Computed values

[r²SCAN] CrCs2Cu2Te4 (C2/m): average distance between Cu and its 6 nearest neighbours = 2.638 Å
[GGA-PBEsol] BaCuSe3Y (P2_1/m): average distance between Cu and its 6 nearest neighbours = 2.577 Å